Computed values

According to DFT (r2SCAN), AuInO2 (R-3m) (temperature: 300, carriers: electrons, doping: 19) has an AMSET electron mobility along the second-best axis at room temperature of 168 cm²/Vs, a POP share of the total electron scattering rate at room temperature (pure crystal) of 86 %, an electron POP scattering rate at room temperature (undoped crystal) of 20.2 per ps, an AMSET-calculated mobility at room temperature for an electron concentration of 10¹⁹ cm⁻³ of 84 cm²/Vs, an electrical conductivity at an electron concentration of 10¹⁹ cm⁻³ and 300 K (AMSET) of 134 S/cm and an n-type PF_max at room temperature (AMSET, best axis) of 6.2 μW/(cm K²).

At the DFT (r2SCAN) level, ZnGeN2 (I-42d) (temperature: 300, carriers: electrons, doping: 19) shows an AMSET electron mobility along the second-best axis at room temperature of 1183 cm²/Vs, a POP share of the total electron scattering rate at room temperature (pure crystal) of 87 %, an electron POP scattering rate at room temperature (undoped crystal) of 6.3 per ps, an AMSET-calculated mobility at room temperature for an electron concentration of 10¹⁹ cm⁻³ of 323 cm²/Vs, an electrical conductivity at an electron concentration of 10¹⁹ cm⁻³ and 300 K (AMSET) of 517 S/cm and an n-type PF_max at room temperature (AMSET, best axis) of 5.9 μW/(cm K²).